compound; symmetry; system; theory; remark; result
CaCuP2(100) surface; Cmcm, no. 63; t_film = 10.2 Å; TM; -; workfunction 3.94 eV
Mg3Y3CuZn2; P-62m, no. 189; -; PBEsol; without LO-TO splitting; highest phonon wavenumber at q = 0 (without LO–TO splitting) 262 cm-1